{"formula": "Tb3CuSnS7", "sg": "P63", "xc": "r2SCAN", "remark": "signs depend on the cell's orientation", "second-order non-linear optical coefficient d33 [pm/V]": -5.45, "second-order non-linear optical coefficient d31 [pm/V]": -3.04}
{"formula": "AgAlGeTe4", "sg": "I-4", "xc": "r2SCAN", "remark": "signs depend on the cell's orientation", "second-order non-linear optical coefficient d14 [pm/V]": 182, "second-order non-linear optical coefficient d31 [pm/V]": -71.9}